First-principles data

[PBEsol] rhombohedral Ba2YSbO6 (R-3) (remark: doubtful): hole effective mass (harmonic mean over directions) = 1.348 mₑ
[WC] rhombohedral CsF3 (R-3m) (remark: doubtful): hole effective mass (harmonic mean over directions) = 8.850 mₑ
[LDA] rhombohedral Ba4N2HI (R-3m) (remark: doubtful): hole effective mass (harmonic mean over directions) = 1.326 mₑ
[AM05] monoclinic Pb3S2BrCl (Cm): hole effective mass (harmonic mean over directions) = 0.377 mₑ
[r2SCAN] rhombohedral K3RbCdAs2 (R3m): hole effective mass (harmonic mean over directions) = 1.922 mₑ
[GLLB-SC] MgZn2S2Te (P3m1): hole effective mass (harmonic mean over directions) = 0.314 mₑ
[TM] rhombohedral Rb2K2BeAs2 (R-3m) (remark: doubtful): hole effective mass (harmonic mean over directions) = 1.773 mₑ
[PBEsol] MgAl2SiO6 (R-3): hole effective mass (harmonic mean over directions) = 1.935 mₑ, arithmetic mean of the Voigt and Reuss shear moduli = 135.2 GPa, Young's modulus (Voigt–Reuss–Hill average) = 330.0 GPa, c11 = 415.6 GPa, c12 = 113.0 GPa
[GLLB-SC] tetragonal BeZn2CdS4 (P-42m): hole effective mass (harmonic mean over directions) = 0.485 mₑ
[vdW-DF-cx] LaGa2Cu3O6 (C2/m): hole effective mass (harmonic mean over directions) = 2.388 mₑ
[r2SCAN] Ge7S5SeTe (R3m) (remark: doubtful: it relaxed to a cell whose proportions differ from the given one's by over 8%): hole effective mass (harmonic mean over directions) = 0.579 mₑ, arithmetic mean of the Voigt and Reuss shear moduli = 20.29 GPa, Young's modulus (Voigt–Reuss–Hill average) = 49.96 GPa, c11 = 96.28 GPa, c12 = 32.79 GPa
[r2SCAN+rVV10] orthorhombic ordered MgS0.2Se0.8 (Immm): hole effective mass (harmonic mean over directions) = 0.594 mₑ
[PBEsol] tetragonal ordered Cs0.5Rb0.5Cl (P4/mmm) (remark: doubtful): hole effective mass (harmonic mean over directions) = 1.335 mₑ
[r2SCAN] rhombohedral Rb4ZnSb2 (R-3m) (remark: doubtful): hole effective mass (harmonic mean over directions) = 1.984 mₑ
[PBEsol] trigonal Pb2MgS3 (P-3m1): hole effective mass (harmonic mean over directions) = 0.225 mₑ, arithmetic mean of the Voigt and Reuss shear moduli = 32.62 GPa, Young's modulus (Voigt–Reuss–Hill average) = 83.84 GPa, c11 = 99.65 GPa, c12 = 42.08 GPa
[r2SCAN] orthorhombic Sr2CuPdCl8 (Fmmm) (remark: not the ground state; doubtful): hole effective mass (harmonic mean over directions) = 5.339 mₑ
[PBEsol+SOC] tetragonal NaKSe (P4/nmm): hole effective mass (harmonic mean over directions) = 1.405 mₑ
[r2SCAN] orthorhombic ordered GaP0.6As0.4 (Imm2): hole effective mass (harmonic mean over directions) = 0.211 mₑ
[WC] cubic LiGaC (F-43m): hole effective mass (harmonic mean over directions) = 0.261 mₑ, arithmetic mean of the Voigt and Reuss shear moduli = 121.4 GPa, Young's modulus (Voigt–Reuss–Hill average) = 277.4 GPa, c11 = 329.6 GPa, c12 = 29.28 GPa
[r2SCAN] trigonal InGeO3 (P-31m): hole effective mass (harmonic mean over directions) = 0.846 mₑ
[PBEsol+D3] trigonal Ba3Se2Te (P-3m1): hole effective mass (harmonic mean over directions) = 0.443 mₑ
[r2SCAN] Ba2CdF6 (P-3m1) (remark: doubtful): hole effective mass (harmonic mean over directions) = 2.360 mₑ
[r2SCAN] trigonal Al2B6N5P3 (P3m1): hole effective mass (harmonic mean over directions) = 0.358 mₑ
[r2SCAN] tetragonal Al2CS (P-4m2): hole effective mass (harmonic mean over directions) = 0.489 mₑ